Computed values

When AlSiP in P3m1 (-4.5% biaxial strain in the (0001) plane) is calculated with PET-MAD-S 1.6+D3(BJ) (machine-learned potential), the mean lattice thermal conductivity at 300 K is 99.79 W/(m K), the lattice thermal conductivity across the c axis at 300 K is 101.1 W/(m K), the lattice thermal conductivity along the c axis at 300 K is 97.18 W/(m K) and the mean lattice thermal conductivity at 300 K with a single isotope of each element is 101.2 W/(m K). When GeSnO in P3m1 is calculated with DFT (LDA), the density of states within about 0.2 eV of the Fermi level is 0.516 states/eV per atom and the mean Fermi velocity is 6.617 10⁵ m/s. When CaMg2CdO4 in Cmmm (-3% biaxial strain in the (001) plane) is calculated with DFT-r2SCAN (remark: doubtful: two programs disagree under PBEsol), the lowest optical phonon at the zone centre (negative if imaginary) is 127.8 cm⁻¹. We ran AFQMC on MgB2C2 in Pnnm and found that its cohesive energy is 5.917 eV/atom.